{"compound": "substitutional F at a non-bridging O site bonded to one Al, near the interface of amorphous Al2O3 on single-layer WSe2", "system": "a-Al2O3 side of interface 2, d = 1.2 Å", "method": "HSE06+D3(BJ)", "remark": "one site in one model; the defect moves or rebonds away from this site; includes a wider rearrangement of the stack; not checked against measurements", "passivation reaction energy (negative if exothermic) exchanging atoms with F2 molecules and O2 molecules (Fermi level at mid-gap of monolayer WSe2) [eV]": -1.27}